{"compound": "CuFeSc2O5", "space_group": "P-6m2, #187", "method": "r2SCAN+U, without spin-orbit coupling, averaged at 300 K, over all directions", "average hole effective mass [m0]": 3.87}
{"compound": "calcium chloride", "space_group": "Fm-3m, #225", "method": "r2SCAN, without spin-orbit coupling, averaged at 300 K, over all directions", "average hole effective mass [m0]": 1.00}